potassium thallium tantalum selenide (K2TlTaSe4) (space group I-42m) (same cell size and shape as Rb2TlTaSe4) was studied in PBEsol, where its static dielectric constant equals 13.5.
Within r2SCAN, barium strontium lutetium oxide (BaSr2Lu4O9) (space group R3) is found to have a static dielectric constant of 22.4.